Calculated properties

CuWF₈ (C2/c, #15) was studied in r2SCAN+rVV10, where its net magnetic moment μ equals 0.00 Bohr magnetons per atom.
Within G0W0 from HSE06 with spin-orbit coupling, Ge₂Sb₂Te₂Se₃ (P3̄m1, #164) (start: HSE06) is found to have an energy margin of the class assignment at the G0W0 level of 0.18 eV and an E_inv (G0W0, negative for inverted bands) of 0.18 eV.
Sn3O5 (Pbca) was studied in r2SCAN+rVV10, where its E_form equals -1.82 eV per atom.
SrCuScF₆ (P1̄, #2) was studied in r²SCAN, where its atomic volume equals 14.0 A^3/atom.